Simulation summary

Fe5Co4Ge [Cmmm] | r2SCAN | modulus of rigidity 107 GPa | modulus of elasticity 271 GPa
NaLi3S2 [P21/m] | r2SCAN | modulus of rigidity 26 GPa | modulus of elasticity 64 GPa
Rb8Hg4InVSi2Te16 [P-42m] | r2SCAN+rVV10 | modulus of rigidity 12 GPa | modulus of elasticity 29 GPa
Ti3Te2O12 [P-31c] | r2SCAN | modulus of rigidity 63 GPa | modulus of elasticity 160 GPa
CsAs2Se3 [Pnma] | r2SCAN+rVV10 | modulus of rigidity 12 GPa | modulus of elasticity 30 GPa
BaCu3 [R3m] | r2SCAN | modulus of rigidity 11 GPa | modulus of elasticity 29 GPa